Calculations on the tetragonal molybdenum dioxide (001)/rhombohedral alumina(011̄2) interface, fit 4 with r2SCAN+rVV10 with HSE06 band edges (remark: this method failed a lab check: a barrier's change between two metals on one substrate) yield an n-type Schottky barrier of 4.60 eV and a p-type Schottky barrier of 3.60 eV.
Calculations on cubic sodium fluoride (100) on top of hexagonal lithium peroxide (0001) with r2SCAN+rVV10 yield an ideal work of separation (W_sep) of 0.778 J/m2, a shortest interatomic distance across the interface of 1.78 Å and an interface dipole of 0.854 eV.